DFT results

AlN, Ti_Al, neutral, 1 unpaired electron, 1e20 defects/cm³ by PBEsol (partly with r²SCAN force constants) + T-matrix and Boltzmann transport (remark: the same calculation in r2SCAN missed its lab check; leaves out scattering by the defect's spin or reorientation; the force constants are rough; sensitive to a small gap between the defect's levels) → average mass-only phonon-defect scattering rate at 2 THz 0.087 ns⁻¹, average mass-only phonon-defect scattering rate at 3 THz 0.52 ns⁻¹, average mass-only phonon-defect scattering rate at 4 THz 2.1 ns⁻¹, average mass-only phonon-defect scattering rate at 6 THz 30 ns⁻¹, average mass-only phonon-defect scattering rate at 8 THz 35 ns⁻¹, average mass-only phonon-defect scattering rate at 12 THz 28 ns⁻¹
ZnInGaO4 in R3m, La_Zn, ordered model, charge +1, no free-carrier scattering, 1e20 defects/cm³ by r²SCAN + T-matrix and Boltzmann transport (remark: this method missed its lab check on dopants that give free carriers; the real, disordered material conducts heat much less well) → average mass-only phonon-defect scattering rate at 0.5 THz 0.0068 ns⁻¹, average mass-only phonon-defect scattering rate at 1 THz 0.13 ns⁻¹, average mass-only phonon-defect scattering rate at 1.5 THz 0.97 ns⁻¹, average mass-only phonon-defect scattering rate at 2 THz 7.2 ns⁻¹, average mass-only phonon-defect scattering rate at 3 THz 39 ns⁻¹, average mass-only phonon-defect scattering rate at 4 THz 41 ns⁻¹
4H-SiC in P63mc, Co_C, 4H polytype, quasi-cubic (k) C site, charge +1, Co relaxed off the site, like an interstitial beside a vacancy, no free-carrier scattering, 1e20 defects/cm³ by PBEsol (partly with r²SCAN force constants) + T-matrix and Boltzmann transport (remark: the same calculation in r2SCAN missed its lab check on dopants that give free carriers; from a small supercell, whose images affect the defect strongly; rough, as a distortion around the defect is nearly unstable) → average mass-only phonon-defect scattering rate at 2 THz 0.26 ns⁻¹, average mass-only phonon-defect scattering rate at 3 THz 1.6 ns⁻¹, average mass-only phonon-defect scattering rate at 4 THz 7.0 ns⁻¹, average mass-only phonon-defect scattering rate at 6 THz 100 ns⁻¹, average mass-only phonon-defect scattering rate at 8 THz 93 ns⁻¹, average mass-only phonon-defect scattering rate at 12 THz 50 ns⁻¹
baddeleyite-type HfO2, In_Hf, charge -1, no free-carrier scattering, 1e20 defects/cm³ by PBEsol (partly with r²SCAN force constants) + T-matrix and Boltzmann transport (remark: the same calculation in r2SCAN missed its lab check on dopants that give free carriers; the host's anharmonic force constants fit less well than usual) → average mass-only phonon-defect scattering rate at 1.5 THz 0.16 ns⁻¹, average mass-only phonon-defect scattering rate at 2 THz 0.55 ns⁻¹, average mass-only phonon-defect scattering rate at 3 THz 3.9 ns⁻¹, average mass-only phonon-defect scattering rate at 4 THz 16 ns⁻¹, average mass-only phonon-defect scattering rate at 6 THz 28 ns⁻¹, average mass-only phonon-defect scattering rate at 8 THz 33 ns⁻¹
GaAs, Bi_As, neutral, 1e20 defects/cm³ by r²SCAN + T-matrix and Boltzmann transport (remark: this method missed its lab check) → average mass-only phonon-defect scattering rate at 0.5 THz 0.044 ns⁻¹, average mass-only phonon-defect scattering rate at 1 THz 1.1 ns⁻¹, average mass-only phonon-defect scattering rate at 1.5 THz 17 ns⁻¹, average mass-only phonon-defect scattering rate at 2 THz 58 ns⁻¹, average mass-only phonon-defect scattering rate at 3 THz 18 ns⁻¹, average mass-only phonon-defect scattering rate at 4 THz 18 ns⁻¹
BN in F-43m, H on N's site, charge +1, 1 unpaired electron, no free-carrier scattering, 1e20 defects/cm³ by HSE06 (partly with r²SCAN force constants) + T-matrix and Boltzmann transport (remark: the same calculation in r2SCAN missed its lab check on dopants that give free carriers; leaves out scattering by the defect's spin or reorientation; from a small supercell, whose images affect the defect strongly) → average mass-only phonon-defect scattering rate at 3 THz 0.022 ns⁻¹, average mass-only phonon-defect scattering rate at 4 THz 0.068 ns⁻¹, average mass-only phonon-defect scattering rate at 6 THz 0.33 ns⁻¹, average mass-only phonon-defect scattering rate at 8 THz 1.0 ns⁻¹, average mass-only phonon-defect scattering rate at 12 THz 4.4 ns⁻¹, average mass-only phonon-defect scattering rate at 16 THz 16 ns⁻¹
cubic BAs, H_As, neutral, H relaxed off the site, 1e20 defects/cm³ by HSE06 (partly with r²SCAN force constants) + T-matrix and Boltzmann transport (remark: the same calculation in r2SCAN missed its lab check; from a small supercell, whose images affect the defect strongly) → average mass-only phonon-defect scattering rate at 1.5 THz 0.19 ns⁻¹, average mass-only phonon-defect scattering rate at 2 THz 0.57 ns⁻¹, average mass-only phonon-defect scattering rate at 3 THz 2.6 ns⁻¹, average mass-only phonon-defect scattering rate at 4 THz 7.9 ns⁻¹, average mass-only phonon-defect scattering rate at 6 THz 38 ns⁻¹, average mass-only phonon-defect scattering rate at 8 THz 69 ns⁻¹
β-Si3N4 in P63/m, P on N's site, 6h N site, neutral, P relaxed off the site, 1e20 defects/cm³ by r²SCAN + T-matrix and Boltzmann transport (remark: this method missed its lab check; this method makes the pure crystal's conductivity far too high) → average mass-only phonon-defect scattering rate at 2 THz 0.051 ns⁻¹, average mass-only phonon-defect scattering rate at 3 THz 0.46 ns⁻¹, average mass-only phonon-defect scattering rate at 4 THz 1.2 ns⁻¹, average mass-only phonon-defect scattering rate at 6 THz 26 ns⁻¹, average mass-only phonon-defect scattering rate at 8 THz 36 ns⁻¹, average mass-only phonon-defect scattering rate at 12 THz 28 ns⁻¹
C in Fd-3m, B on C's site, charge -1, no free-carrier scattering, 1e20 defects/cm³ by r²SCAN + T-matrix and Boltzmann transport (remark: this method missed its lab check on dopants that give free carriers) → average mass-only phonon-defect scattering rate at 4 THz 0.00042 ns⁻¹, average mass-only phonon-defect scattering rate at 6 THz 0.0022 ns⁻¹, average mass-only phonon-defect scattering rate at 8 THz 0.0074 ns⁻¹, average mass-only phonon-defect scattering rate at 12 THz 0.044 ns⁻¹, average mass-only phonon-defect scattering rate at 16 THz 0.22 ns⁻¹, average mass-only phonon-defect scattering rate at 24 THz 0.98 ns⁻¹
ZnO, Cd_Zn, neutral, 1e20 defects/cm³ by r²SCAN + T-matrix and Boltzmann transport (remark: this method missed its lab check; the longest shear waves are probably too slow) → average mass-only phonon-defect scattering rate at 0.5 THz 0.0066 ns⁻¹, average mass-only phonon-defect scattering rate at 1 THz 0.11 ns⁻¹
InN, As_In, charge +2, no free-carrier scattering, 1e20 defects/cm³ by HSE06 (partly with r²SCAN force constants) + T-matrix and Boltzmann transport (remark: the same calculation in r2SCAN missed its lab check on dopants that give free carriers) → average mass-only phonon-defect scattering rate at 0.5 THz 0.0021 ns⁻¹, average mass-only phonon-defect scattering rate at 1 THz 0.034 ns⁻¹, average mass-only phonon-defect scattering rate at 1.5 THz 0.18 ns⁻¹, average mass-only phonon-defect scattering rate at 2 THz 0.59 ns⁻¹, average mass-only phonon-defect scattering rate at 3 THz 6.8 ns⁻¹, average mass-only phonon-defect scattering rate at 4 THz 16 ns⁻¹
InP, Sb_In, charge +1, 1 unpaired electron, no free-carrier scattering, 1e20 defects/cm³ by PBEsol (partly with r²SCAN force constants) + T-matrix and Boltzmann transport (remark: the same calculation in r2SCAN missed its lab check on dopants that give free carriers; leaves out scattering by the defect's spin or reorientation; from a small supercell, whose images affect the defect strongly) → average mass-only phonon-defect scattering rate at 0.5 THz 0.00023 ns⁻¹, average mass-only phonon-defect scattering rate at 1 THz 0.0059 ns⁻¹, average mass-only phonon-defect scattering rate at 1.5 THz 0.098 ns⁻¹, average mass-only phonon-defect scattering rate at 2 THz 0.43 ns⁻¹, average mass-only phonon-defect scattering rate at 3 THz 0.046 ns⁻¹
zinc-blende AlP in F-43m, Sb_Al, charge +2, no free-carrier scattering, 1e20 defects/cm³ by r²SCAN + T-matrix and Boltzmann transport (remark: this method missed its lab check on dopants that give free carriers) → average mass-only phonon-defect scattering rate at 1 THz 0.52 ns⁻¹, average mass-only phonon-defect scattering rate at 1.5 THz 4.0 ns⁻¹, average mass-only phonon-defect scattering rate at 2 THz 28 ns⁻¹, average mass-only phonon-defect scattering rate at 3 THz 220 ns⁻¹, average mass-only phonon-defect scattering rate at 4 THz 73 ns⁻¹, average mass-only phonon-defect scattering rate at 6 THz 58 ns⁻¹
Si, F_Si, charge +1, F relaxed off the site, no free-carrier scattering, 1e20 defects/cm³ by r²SCAN + T-matrix and Boltzmann transport (remark: this method missed its lab check on dopants that give free carriers; rough, as an atom is too loosely held to be harmonic) → average mass-only phonon-defect scattering rate at 1 THz 0.0027 ns⁻¹, average mass-only phonon-defect scattering rate at 1.5 THz 0.014 ns⁻¹, average mass-only phonon-defect scattering rate at 2 THz 0.049 ns⁻¹, average mass-only phonon-defect scattering rate at 3 THz 0.35 ns⁻¹, average mass-only phonon-defect scattering rate at 4 THz 2.2 ns⁻¹, average mass-only phonon-defect scattering rate at 6 THz 6.8 ns⁻¹
MgO, S_O, neutral, 1e20 defects/cm³ by HSE06 (partly with r²SCAN force constants) + T-matrix and Boltzmann transport (remark: the same calculation in r2SCAN missed its lab check) → average mass-only phonon-defect scattering rate at 2 THz 0.039 ns⁻¹, average mass-only phonon-defect scattering rate at 3 THz 0.21 ns⁻¹, average mass-only phonon-defect scattering rate at 4 THz 0.70 ns⁻¹, average mass-only phonon-defect scattering rate at 6 THz 4.5 ns⁻¹, average mass-only phonon-defect scattering rate at 8 THz 11 ns⁻¹, average mass-only phonon-defect scattering rate at 12 THz 20 ns⁻¹
ZnTe, Cd_Zn, neutral, 1e20 defects/cm³ by r²SCAN + T-matrix and Boltzmann transport (remark: this method missed its lab check; a lower structure may have been missed; this charge state may not be the stable one) → average mass-only phonon-defect scattering rate at 0.5 THz 0.014 ns⁻¹, average mass-only phonon-defect scattering rate at 1 THz 0.51 ns⁻¹, average mass-only phonon-defect scattering rate at 1.5 THz 9.6 ns⁻¹, average mass-only phonon-defect scattering rate at 2 THz 7.1 ns⁻¹